{"compound": "diamond cubic Si", "space_group": "Fd-3m", "system": "As on Si's site next to Zn on Si's site, in its lowest form at each charge", "method": "HSE06", "min eig(P_ij), elastic dipole tensor, q = -1, E_F − E_VBM = 0 (positive for expansion) [eV]": 2.4, "elastic dipole P_mid (intermediate eigenvalue, positive for outward expansion of the crystal), charge -1, E_F = VBM [eV]": 2.7, "elastic dipole tensor, max. principal value (q = -1, E_F at VBM, > 0 for expansion) [eV]": 2.7}
{"compound": "4H-SiC", "system": "interstitial F complexed with substitutional Cl on the C site, in its lowest form at each charge", "method": "DD-r²SCAN", "remark": "not checked against measurements", "min eig(P_ij), elastic dipole tensor, q = +2, E_F − E_VBM = 0 (positive for expansion) [eV]": 19.4, "elastic dipole P_mid (intermediate eigenvalue, positive for outward expansion of the crystal), charge +2, E_F = VBM [eV]": 25.3, "elastic dipole tensor, max. principal value (q = +2, E_F at VBM, > 0 for expansion) [eV]": 32.1}
{"compound": "α-Al2O3", "system": "substitutional Hg on the Al site, in its lowest form at each charge", "method": "HSE06", "remark": "not checked against measurements", "min eig(P_ij), elastic dipole tensor, q = -1, E_F − E_VBM = 0 (positive for expansion) [eV]": 12.1, "elastic dipole P_mid (intermediate eigenvalue, positive for outward expansion of the crystal), charge -1, E_F = VBM [eV]": 29.0, "elastic dipole tensor, max. principal value (q = -1, E_F at VBM, > 0 for expansion) [eV]": 29.0}
{"compound": "monoclinic HfO2", "system": "interstitial H complexed with substitutional N on the O site, in its lowest form at each charge", "method": "DD-r²SCAN", "remark": "not checked against measurements", "min eig(P_ij), elastic dipole tensor, q = +2, E_F − E_VBM = 0 (positive for expansion) [eV]": -0.9, "elastic dipole P_mid (intermediate eigenvalue, positive for outward expansion of the crystal), charge +2, E_F = VBM [eV]": 5.5, "elastic dipole tensor, max. principal value (q = +2, E_F at VBM, > 0 for expansion) [eV]": 9.5}
{"compound": "bixbyite In2O3", "space_group": "Ia-3", "system": "O-site vacancy, in its lowest form at each charge", "method": "DD-r²SCAN", "remark": "not checked against measurements", "min eig(P_ij), elastic dipole tensor, q = +2, E_F − E_VBM = 0 (positive for expansion) [eV]": 1.8, "elastic dipole P_mid (intermediate eigenvalue, positive for outward expansion of the crystal), charge +2, E_F = VBM [eV]": 4.7, "elastic dipole tensor, max. principal value (q = +2, E_F at VBM, > 0 for expansion) [eV]": 6.4}
{"compound": "β-Ga2O3", "space_group": "C2/m", "system": "interstitial C, in the lowest form on its migration path", "method": "r2SCAN", "remark": "a rival form or path lies close; not checked against measurements", "min eig(P_ij), elastic dipole tensor, q = +4, E_F − E_VBM = 0 (positive for expansion) [eV]": 9.3, "elastic dipole P_mid (intermediate eigenvalue, positive for outward expansion of the crystal), charge +4, E_F = VBM [eV]": 17.7, "elastic dipole tensor, max. principal value (q = +4, E_F at VBM, > 0 for expansion) [eV]": 22.8}
{"compound": "AlN", "system": "N self-interstitial complexed with interstitial H, in its lowest form at each charge", "method": "DD-r²SCAN", "remark": "not checked against measurements", "min eig(P_ij), elastic dipole tensor, q = +1, E_F − E_VBM = 0 (positive for expansion) [eV]": 10.3, "elastic dipole P_mid (intermediate eigenvalue, positive for outward expansion of the crystal), charge +1, E_F = VBM [eV]": 16.2, "elastic dipole tensor, max. principal value (q = +1, E_F at VBM, > 0 for expansion) [eV]": 25.5}
{"compound": "GaN", "system": "substitutional Ag on the Ga site, in its lowest form at each charge", "method": "DD-r²SCAN", "remark": "not checked against measurements", "min eig(P_ij), elastic dipole tensor, q = -1, E_F − E_VBM = 0 (positive for expansion) [eV]": 8.7, "elastic dipole P_mid (intermediate eigenvalue, positive for outward expansion of the crystal), charge -1, E_F = VBM [eV]": 11.5, "elastic dipole tensor, max. principal value (q = -1, E_F at VBM, > 0 for expansion) [eV]": 11.5}
{"compound": "rutile SnO2", "space_group": "P4_2/mnm", "system": "substitutional Ga on the Sn site, in its lowest form at each charge", "method": "HSE06", "remark": "the supercell may bias an open shell's anisotropy; not checked against measurements", "P_min (q = 0), lowest principal value of the elastic dipole tensor P_ij (P > 0 for expansion) [eV]": -9.5, "intermediate eigenvalue of the elastic dipole tensor in charge state 0 (positive for lattice expansion) [eV]": -6.2, "P_1 in the 0 charge state (elastic dipole principal values ordered P_1 ≥ P_2 ≥ P_3, positive for dilatation of the crystal) [eV]": 2.7}
{"compound": "Si2N2O", "space_group": "Cmc2_1", "system": "substitutional C on the N site, in its lowest form at each charge", "method": "HSEsol", "remark": "not checked against measurements", "min eig(P_ij), elastic dipole tensor, q = -1, E_F − E_VBM = 0 (positive for expansion) [eV]": 3.1, "elastic dipole P_mid (intermediate eigenvalue, positive for outward expansion of the crystal), charge -1, E_F = VBM [eV]": 7.2, "elastic dipole tensor, max. principal value (q = -1, E_F at VBM, > 0 for expansion) [eV]": 8.9}
{"compound": "rhombohedral AlLaO3", "space_group": "R-3c", "system": "interstitial Cu, in the lowest form on its migration path", "method": "r2SCAN", "remark": "rough, as the host's stress is far from linear; a rival form or path lies close; not checked against measurements", "min eig(P_ij), elastic dipole tensor, q = +1, E_F − E_VBM = 0 (positive for expansion) [eV]": 13.4, "elastic dipole P_mid (intermediate eigenvalue, positive for outward expansion of the crystal), charge +1, E_F = VBM [eV]": 14.9, "elastic dipole tensor, max. principal value (q = +1, E_F at VBM, > 0 for expansion) [eV]": 27.3}
{"compound": "monoclinic ZrO2", "space_group": "P21/c", "system": "Ta on Zr's site, in its lowest form at each charge", "method": "HSE06", "remark": "not checked against measurements", "min eig(P_ij), elastic dipole tensor, q = +1, E_F − E_VBM = 0 (positive for expansion) [eV]": -8.4, "elastic dipole P_mid (intermediate eigenvalue, positive for outward expansion of the crystal), charge +1, E_F = VBM [eV]": -4.9, "elastic dipole tensor, max. principal value (q = +1, E_F at VBM, > 0 for expansion) [eV]": -2.1}